Calculated properties

r²SCAN+rVV10 run on Y-doped tetragonal (P42/nmc) ZrO2 with Y on 12.5% of cation sites and compensating vacancies on 3.12% of O sites, polar-phase (111) in-plane lattice, ε∥ = -2%, this phase in its lowest-energy epitaxial orientation, single quasirandom Zr28Y4O62 supercell finished: average in-plane stress (positive = tensile, negative = compressive) = -2.6 GPa
r²SCAN+rVV10 run on tetragonal (P42/nmc) ZrO2 with Gd on 12.5% of the cation sites and compensating vacancies on 3.12% of the O sites, clamped to the polar phase's (001) plane at 0% biaxial strain, in its own lowest orientation, one quasi-random Zr28Gd4O62 cell (remark: the tetragonal cell is distorted, and is tetragonal only on average) finished: average in-plane stress (positive = tensile, negative = compressive) = 2.3 GPa